First-principles data

Q: What does SevenNet-0 (machine-learned potential) give for Bi$_{\mathrm{i}}^{0}$ in AsBiLa$_{4}$Se$_{2}$ (space group No. 10) (32-atom simulation cell, with respect to the elemental phases)?
A: The formation energy is 2.18 eV.